Calculated properties

An ordered monolayer of the alcohol C18H38O (R-OH → RO* + H*, R = octadecyl, H* on a surface anion) on clean wurtzite ZnO(10-10) (surface density 4.47 molecules per nm², 3 in each cell) was studied in BEEF-vdW on rev-vdW-DF2 geometries (remark: not checked against measurements; protons moved, so the layer isn't quite the equation's product), where its reaction energy per molecule (from the uncoated surface and the gas, negative if favourable) equals -2.20 eV.

Within BEEF-vdW on rev-vdW-DF2 geometries, an ordered monolayer of the thiol C6H6S (R-SH → RS* + H*, R = phenyl, H* on a surface anion) on pristine α-Al2O3(1-102) (surface density 4.11 molecules per nm², 2 in each cell) (remark: not checked against measurements) is found to have a reaction energy per molecule (from the uncoated surface and the gas, negative if favourable) of -1.18 eV.

Within optB88-vdW on rev-vdW-DF2 geometries, an ordered monolayer of the thiol C12H10S (R-SH → RS* + ½ H2, R = biphenyl-4-yl) on clean Ta(110) (surface density 4.35 molecules per nm², 2 in each cell) (remark: not checked against measurements) is found to have a reaction energy per molecule (from the uncoated surface and the gas, negative if favourable) of -3.55 eV.

Within rev-vdW-DF2, an ordered monolayer of the thiol C4H10S (R-SH → RS* + ½ H2, R = butyl) on bare Nb(110) (3.72 molecules per nm², 2 per cell) (remark: not checked against measurements) is found to have a reaction energy per molecule (from the uncoated surface and the gas, negative if favourable) of -3.02 eV, a reaction energy per area (from the uncoated surface and the gas, negative if favourable) of -11.2 eV/nm² and a work function of the uncoated surface of 4.71 eV.

Within r2SCAN+rVV10 on rev-vdW-DF2 geometries, an ordered monolayer of the alkyne C6H10 (R-C≡CH → RCC* + ½ H2, R = butyl) on bare Ag(111) (3.97 molecules per nm², 2 per cell) (remark: not checked against measurements) is found to have a reaction energy per molecule (from the uncoated surface and the gas, negative if favourable) of -0.53 eV and a work function of the uncoated surface of 4.53 eV.

An ordered monolayer of the amine C18H39N (R-NH2 → RNH2*, R = octadecyl) on bare tetragonal SrTiO3(001), SrO-ended (surface density 3.3 molecules per nm², 1 in each cell) was studied in BEEF-vdW on rev-vdW-DF2 geometries (remark: not checked against measurements), where its reaction energy per molecule (from the uncoated surface and the gas, negative if favourable) equals -1.71 eV.

An ordered monolayer of the alcohol C12H26O (R-OH → RO* + ½ H2, R = dodecyl) on bare Pt(111) (3.75 molecules per nm², 1 per cell) was studied in optB88-vdW on rev-vdW-DF2 geometries (remark: not checked against measurements), where its reaction energy per molecule (from the uncoated surface and the gas, negative if favourable) equals -1.06 eV.

Within rev-vdW-DF2, an ordered monolayer of the alcohol C18H38O (R-OH → RO* + H*, R = octadecyl, H* on a surface anion) on bare β-Ga2O3(010) (1.46 molecules per nm², 1 per cell) (remark: not checked against measurements; the uncoated surface has a lower, rebuilt form; includes a rearrangement of the surface) is found to have a reaction energy per molecule (from the uncoated surface and the gas, negative if favourable) of -3.87 eV and a reaction energy per area (from the uncoated surface and the gas, negative if favourable) of -5.6 eV/nm².